Calculated properties

Crystal & Space group & System & Theory & Remark & Result \\
\hline
CaMg5As4 (11-20) & P-3m1 & 4.3 Å slab & SG4 & doubtful: it includes the strain energy of another functional's geometry & surface energy per unit area 0.77 J/m^2 \\
Ag5SnSe6 & C2/m & neutral Se-on-Ag antisite defect (SeAg) (site 2 of 3), 36-atom supercell & HSE06 hybrid DFT & - & density of states within about 0.4 eV of the Fermi energy 0.290 states/eV per atom \\
FeCo9 & P-6m2 & - & DFT (PBEsol) & - & density of states within about 0.4 eV of the Fermi energy 1.132 states/eV per atom; spin polarization near the Fermi level -31.66 %; maximum local spin moment 2.199 μB \\
ZnGaAsS & R3m & - & r2SCAN meta-GGA & - & lattice parameter a 3.922 Å; cell length c 19.16 Å \\
Sc5SiTe4 & I4/m & (100) surface, 13.6 Å film & r2SCAN meta-GGA & - & mean nearest-neighbor separation 2.743 Å; vertical distance between the film's topmost and bottommost nuclei 13.40 Å; minimum interatomic distance 2.604 Å \\
K2AgVS4 (010) & Fddd & 16.1 Å slab & HISS & - & calculated bandgap energy 2.12 eV \\
ordered ReS0.5Se1.5 & P-1 & atomically thin sheet, thickness of 2 layers & HSE06+D3 & - & energy of cleavage 0.34 J/m^2 \\
PbTiO3 (010) & C2/m & 7.6 Å slab & DFT (PBEsol) & - & EA 2.70 eV \\
Pd8AgZn2 (010) & Immm & 10.3 Å slab & DFT (PBEsol) & - & surface energy per unit area 1.74 J/m^2 \\
Zn2SeTe & R3m & - & DFT (PBEsol) & - & atomic volume 25.1 A^3/atom \\
La3RhAl3Ge2 & P31m & neutral N at an interstitial site (N_i), 27-site supercell, all Δμ = 0 relative to the elemental phases & PET-MAD-S 1.6 (machine-learned potential) & - & formation energy -1.08 eV \\
BaTl2Cr2O8 & R-3m & neutral interstitial O (O_i), 26-atom supercell & HSE06 hybrid DFT & - & calculated E_LUMO − E_HOMO 1.837 eV; M_tot per cell 2 μB; maximum local spin moment 1.628 μB \\
FrBe2BO3F2 & R32 & neutral Fr vacancy, 36-atom cell, from the pure elements & r2SCAN meta-GGA & - & formation energy 6.62 eV \\
YScO3 & Pnma & - & SevenNet-l3i5+D3(BJ) (machine-learned potential) & - & formation energy -3.63 eV atom⁻¹ \\
In3Se2 (100) & Fdd2 & 6.1 Å slab & HSE06 hybrid DFT & - & density of states within about 0.2 eV of the Fermi energy 0.315 states/eV per atom \\
RuCu3Al4 & P4/mmm & In substitutional on Al (InAl), 1 of 16 replaced & rev-vdW-DF2 & doubtful: it includes the strain energy of another functional's geometry & substitution energy 1.27 eV \\
Pd8Ag & I4/mmm & - & r2SCAN meta-GGA & - & lattice parameter a 8.338 Å; cell length c 3.940 Å; volumetric mass density 11.63 g/cc; mean nearest-neighbor separation 2.771 Å; minimum interatomic distance 2.767 Å \\
Sc4In2AlN7 & C2/m & neutral missing N atom (VN) (next to 2 Al, 2 In and 2 Sc), 42-site supercell, all Δμ = 0 relative to the elemental phases & HSE06 hybrid DFT & doubtful: it includes the strain energy of another functional's geometry & formation energy 2.87 eV \\
ReI3 & P21/m & S substitutional on I (SI) (site 3 of 6), 1 of 18 replaced & r2SCAN meta-GGA & doubtful: it includes the strain energy of another functional's geometry & substitution energy 0.70 eV \\
LaRu2B2 & - & thin film exposing the (010) face, thickness of about 9 Å, with substitution of the outermost La by Nd & DFT (PBEsol) & - & calculated bandgap energy 0.00 eV \\
NdRu2P2 & I4/mmm & - & PBEsol+U+SOC & not the ground state & calculated bandgap energy 0.00 eV \\
YGe2NbO8 & I-4m2 & Bi substitutional on Ge (BiGe) (site 1 of 2), 1 of 6 replaced & HSE06 hybrid DFT & doubtful: the run may have ended in a false, metastable or unconverged electronic or spin state & calculated widest DOS gap near the Fermi level EF 1.140 eV; M_tot per cell 0.500 μB; maximum local spin moment 0.080 μB \\
211 MAX phase Nb2AlC & - & Hg substitutional on Al (HgAl), 1 of 8 replaced & r2SCAN meta-GGA & - & density of states within about 0.4 eV of the Fermi energy 0.371 states/eV per atom \\
Sc7Hf2 & P-31m & Y substitutional on Sc (YSc) (next to 2 Hf and 10 Sc), doped with 4.76% yttrium & HSE06 hybrid DFT & - & density of states within about 0.4 eV of the Fermi energy 1.123 states/eV per atom \\
Co4W2SiGe3 & Amm2 & - & r2SCAN meta-GGA & - & formation energy 0.28 eV atom⁻¹ \\
MoW2Mn6Si3 & C2/m & - & DFT (PBEsol) & - & formation energy -0.32 eV atom⁻¹ \\
Cd5Hg2ZnS8 & P1 & - & HSE06 hybrid DFT & - & lattice parameter a 4.125 Å; unit-cell edge length b 7.900 Å; cell length c 12.84 Å \\
ZrTi2Co2Si3 & Cmcm & - & AM05 & - & density of states within about 0.4 eV of the Fermi energy 0.788 states/eV per atom \\
HfCoGe (001) & Pnma & 3.6 Å slab & DFT-LDA & - & E_vac − EF 3.95 eV \\
Y6SiAs2Se3 & C2/m & neutral missing Se atom (VSe) (site 2 of 2), 36-site supercell, all Δμ = 0 relative to the elemental phases & PET-OMAD-S (machine-learned potential) & - & formation energy 4.49 eV \\
LiInPb2O6 & R3 & Hg substituting for In, 1 in 4 & DD-RSH-CAM & - & M_tot per cell 1 μB; maximum local spin moment 0.205 μB \\
Mg2LaCd3 & Amm2 & - & SCAN & doubtful: it includes the strain energy of another functional's geometry & formation energy -0.22 eV atom⁻¹ \\